DFT results

formula, symmetry, system, functional, density of states within about 0.4 eV of the Fermi level [states/eV per atom]
Al2 Nb1 Ni1, No. 119, "Sn dopant on an Al site (site 1 of 2), 1 in every 18 substituted", GGA-PBE, 0.837